Simulation summary

## sapphire (Al2O3), Si_Al-C_Al associate, charge +1, spin 1/2, about C3 symmetry, nucleus: Al with 6 O at 1.88 to 1.96 Å, 2.76 Å from the atom with the most spin
HSE06 results
remark: the isotropic part lacks core polarization
²⁷Al isotropic hyperfine coupling constant: -6.78 MHz
b(²⁷Al) = (A_∥ − A_iso)/2: 1.54 MHz

## (101) surface of α-cristobalite SiO2 with 4.9 Q³ silanols/nm², band of the Si-O stretch of OH bonded to Si (mixed with the bend of OH bonded to Si; motion of the slab's own bonds; 6 modes per cell) at the reacting site before the step O-H* + SiMe3(NMe2) → O-SiMe3* + HNMe2, cell area 1.6 nm²
PBEsol results
remark: not checked against measurements
out-of-plane IR intensity per cell: 400 km/mol

## F/a-HfO2 at 6.7 F atoms nm⁻², surface Hf atom (bonded to 3 O and 3 F, and to N of the adsorbate; 2.7 Å below the adsorbate-free surface's top heavy atom) beside intact adsorbed NH3, adsorption density 0.84 nm⁻²
r2SCAN on r2SCAN+rVV10 geometries results
remark: one small patch, and a learned potential made the glass; the surface is metastable, as it has a lower form; a bond of the surface opens
Hf Bader charge (ground state): 2.67 e
net Bader charge of the core-ionized hafnium atom, core-hole charge included: 2.84 e

## a-GaZnO (Ga:Zn = 1:1), O atom (neighbours Ga at 1.87 Å (which has 5 O), Zn at 1.94 Å (4 O), Ga at 2.07 Å (5 O), Zn at 2.21 Å (5 O)), no defects, quench #8, broadening = 1 eV, energy calibrated to expt. ZnO peak
r2SCAN with half a core hole results
remark: not checked against measurements; a learned potential made the glass
peak absorption cross section at the oxygen K edge (1st peak out of 4): 1.07 Mb
X-ray absorption cross-section σ at the 2nd of 4 O K-edge peaks: 0.80 Mb
O K-edge absorption cross section at the 3rd of 4 peaks: 1.02 Mb
σ_peak (O K-edge, peak 4 of 4): 0.53 Mb

## RuCp2 adsorbed on Ru(0001) precovered with 10.1 O per nm², surface cell area 1.59 nm²
rev-vdW-DF2 results
shortest C–Ru bond length between adsorbate and surface: 2.31 Å
length of the C–H bond in the adsorbed state: 1.14 Å

## combined attack of H3PO4(aq) and H3O⁺(aq) that cleaves the Si–N bond in silicon nitride modeled as the cluster Si(NH2)(OH)2-N(SiH3)2, extra explicit H2O: 3, etchant: 1 mol/L, preassociated, mechanism: associative
ωB97M-V/SMD//B3LYP-D4 results
remark: this method missed its lab check
free energy of the product complex with respect to the isolated reactants at 25 °C: -25.6 kJ/mol

## silver substituting for copper at the Σ5 (310)[001] symmetric tilt grain boundary in θ-CuAl2, A = 0.91 nm² per solute
PBEsol results
remark: not checked against measurements
ΔW_sep per solute atom (Rice-Wang), solute at the most stable site of either fracture surface, negative for embrittlement: -0.56 eV

## adsorbate-free β-Si3N4(10-10), surface Si atom (bonded to 3 N, and to O of the adsorbate; 0.5 Å above the adsorbate-free surface's top heavy atom) beside intact adsorbed acetic acid, adsorption density 0.76 nm⁻²
HSE06 ΔSCF on r2SCAN+rVV10 geometries results
remark: its lab check passed, but had no case like this; at best metastable, as a reacted form is lower; a bond of the surface opens
Si 2p3/2 BE (vs. E_vac of the adsorbate-free surface, one-point calibration to experiment): 107.66 eV
Si 2p3/2 core-level shift with respect to the substrate line: 0.22 eV

## zinc-blende GaAs [F-43m], As on Ga's site next to Be on Ga's site, charge 0, Cs symmetry
r2SCAN results
⟨d(Be–As)⟩ (defect Be, 4 neighbors, 64-site cell, 1 k-point): 2.284 Å
net integrated spin magnetization: 1 Bohr magnetons

## Ru diffusion along the Σ11 symmetric tilt grain boundary of fcc Ir with boundary plane (113) and tilt axis [1-10]
PBEsol results
remark: the same calculation in r2SCAN missed its lab check; not relaxed in its magnetic state
segregation energy, E_seg, with respect to the most stable bulk site in Ir (negative for attraction): 0.00 eV

## Al2O3/As-terminated In0.5Ga0.5As(001), As dangling bond (backed by one Al, one Ga and one In) with added F (charge -1; spin moment 1 μB; 0.3 Å into the In0.5Ga0.5As from the interface; nearest its centre are Al at 1.5 Å, F at 1.6 Å and As at 1.6 Å) in a stack
PBEsol on HSE06 geometries results
remark: atoms' shifts narrowly missed their lab check; one small model of the interface; the alloy is an ordered stand-in; the passivant doesn't stay bonded at the defect; the defect has rebonded away from its first site
defect-induced initial-state Al 2p CLS of a single atom at 3.3 Å from the centre of the defect: -0.13 eV
defect-induced initial-state In 3d CLS of a single atom at 3.4 Å from the centre of the defect: -0.33 eV
defect-induced initial-state O 1s CLS of a single atom at 4.0 Å from the centre of the defect: -0.47 eV
defect-induced initial-state O 1s CLS of a single atom at 4.1 Å from the centre of the defect: -0.25 eV
defect-induced Al 2p core-level binding energy shift (initial-state approximation, mean of 2 atoms at 4.2 Å from the defect centre): -0.45 eV
defect-induced initial-state O 1s CLS of a single atom at 4.2 Å from the centre of the defect: -0.26 eV

## amorphous In-Ga-Zn-O (In:Ga:Zn = 3:2:1), O atom (bonded to 2 In and 1 Ga at 1.85 to 2.19 Å), pristine, quenched model 5
HSE06 on r2SCAN geometries results
remark: such values missed their lab check; a learned potential made the glass
NQCC C_Q for ¹⁷O: 2.87 MHz

## a-GaZnO (Ga:Zn = 1:2), Ga atom (bonded to 4 O at 1.81 to 1.88 Å) (the higher in coupling of 2 such), pristine, quenched model 6
r2SCAN results
remark: such values missed their lab check; a learned potential made the glass
⁷¹Ga C_Q: 15.0 MHz
quadrupolar asymmetry: 0.88

## amorphous In-Ga-Zn-O (In:Ga:Zn = 10:1:1), O atom (bonded to 3 In at 2.02 to 2.12 Å), pristine, quenched model 7
r2SCAN results
remark: such values missed their lab check; a learned potential made the glass
NQCC C_Q for ¹⁷O: 5.20 MHz
quadrupolar asymmetry: 0.64

## Al(acac)(CH3)2* = Al(CH3)2* + acac* over Mo(321), acac: acetylacetonate
rev-vdW-DF2 results
TS Al···O distance (bond cleavage): 2.44 Å
absolute value of the transition-state imaginary frequency, frozen slab: 74 cm-1
zero-point energy contribution to the forward activation barrier: -0.01 eV